Simulation summary

CmPd3 (#221) by DFT-r2SCAN => Pugh ratio (K/G) 2.43, compressional wave velocity 3.96 km s⁻¹, transverse elastic wave velocity vt 2.04 km s⁻¹, average sound speed v_avg 2.29 km s⁻¹, Debye characteristic temperature 261 K, theoretical minimum κL 0.66 W/mK